First-principles data

Within TM, Ti<sub>3</sub>S<sub>2</sub>Se<sub>4</sub> (P-3m1) is found to have a density of states within about 0.2 eV of the Fermi energy of 0.240 states/eV per atom. Ag<sub>2</sub>SrP<sub>4</sub> (I4/mmm) was studied in WC, where its density of states within about 0.2 eV of the Fermi energy equals 0.366 states/eV per atom. Ni2Si (Pmmn) was studied in LDA (VWN), where its density of states within about 0.2 eV of the Fermi energy equals 0.406 states/eV per atom. Within LDA, YCaS<sub>2</sub> (R-3m) is found to have a density of states within about 0.2 eV of the Fermi energy of 0.321 states/eV per atom and a mean carrier speed at the Fermi energy of 6.894 10⁵ m/s. AgCuZr (I4mm) (cell parameters taken from ZrPdAg) was studied in AM05, where its density of states within about 0.2 eV of the Fermi energy equals 0.537 states/eV per atom and its mean carrier speed at the Fermi energy equals 2.250 10⁵ m/s. Within r2SCAN, TaTiC (P2<sub>1</sub>/m) is found to have a density of states within about 0.2 eV of the Fermi energy of 0.708 states/eV per atom, a direction-averaged Drude plasma frequency of 3.266 eV and a direction-averaged ρλ of 14.72 10⁻¹⁶ Ω m². Within PBEsol, FeTa<sub>5</sub> (P4/mmm) ((100) biaxial strain, ε<sub>∥</sub> = +2.4%, ε<sub>⊥</sub> = 0) is found to have a density of states within about 0.2 eV of the Fermi energy of 0.876 states/eV per atom, a spin polarization around the Fermi energy of 5.98 %, a maximum local spin moment of 0.972 μ_B, an E<sub>strained</sub> − E<sub>unstrained</sub> of 26.39 meV atom⁻¹ and a mean biaxial stress (tension positive) of 10.09 GPa. NbVHf<sub>2</sub>N<sub>4</sub> (P3m1) (cell parameters taken from Hf<sub>2</sub>TaNbN<sub>4</sub>) was studied in HSE06, where its density of states within about 0.2 eV of the Fermi energy equals 0.216 states/eV per atom. Within LAK, WC-type NbN (shear strain of +3.6% between the [11-20] and [0001] directions) is found to have a density of states within about 0.2 eV of the Fermi energy of 0.066 states/eV per atom, an E<sub>strained</sub> − E<sub>unstrained</sub> of 9.536 meV atom⁻¹ and a stress in shear of 7.604 GPa. TiHf<sub>3</sub>N<sub>4</sub> (Pmm2) was studied in PBEsol, where its density of states within about 0.2 eV of the Fermi energy equals 0.286 states/eV per atom. Within r2SCAN, Cu<sub>3</sub>TaTi<sub>2</sub> (P2/m) (cell parameters taken from Ti<sub>2</sub>TaAl<sub>3</sub>) is found to have a density of states within about 0.2 eV of the Fermi energy of 1.148 states/eV per atom, a direction-averaged Drude plasma frequency of 5.144 eV and a direction-averaged ρλ of 7.548 10⁻¹⁶ Ω m². Within r2SCAN+SOC, Pt<sub>6</sub>NbTi (P4/mmm) is found to have a density of states within about 0.2 eV of the Fermi energy of 1.033 states/eV per atom.